First-principles data

[HSE06] ZnO2 [Pa-3, no. 205], +3% uniaxial strain parallel to [111]: lattice constant a = 4.918 Å, density = 5.442 g/cm³, mean distance to the nearest neighbour = 1.679 Å, shortest distance from Zn to its first shell of neighbours = 2.110 Å, longest distance from Zn to its first shell of neighbours = 2.130 Å, mean transverse strain = -0.859 %; vs expt.: unstrained ZnO2 (cubic, Pa-3): a = 4.871 Å (X-ray diffraction), density = 5.6 g/cm³ (X-ray density, Z = 4)
[PBEsol+SOC] TaMn2Ga [P4/mmm], +3.6% biaxial strain in the (001) plane: magnetic moment = 0.5 μB per atom
[MS0] CrNi6Al [P4/mmm], on the lattice of CrNi6Sn (remark: doubtful: a control may not isolate what it is meant to, or may not be quite as described): largest spin moment on one atom = 2.555 μB
[AM05] BaNiF6 [R-3m, no. 166], under biaxial strain of +4.5% in the (0001) plane, other dimensions fixed: calculated band gap = 1.5 eV
[LDA+U+SOC] GdCdAsO [P4/nmm, no. 129], in the unit cell of GdZnAsO: largest spin moment on one atom = 6.813 μB, largest orbital moment on one atom, in size = 0.014 μB
[r2SCAN] PdTe [P6_3mc, no. 186] (remark: doubtful): mean Fermi velocity = 5.576 10⁵ m/s
[MACE-MPA-0 (machine-learned potential)] FeNi3S4 [P-43m], +1% biaxial strain in the (001) plane: energy relative to the unstrained cell = 1.244 meV/atom, mean in-plane stress, positive in tension = 1.172 GPa
[PBEsol] PdPtTi2 [Pm, no. 6]: volume = 15 Å³ per atom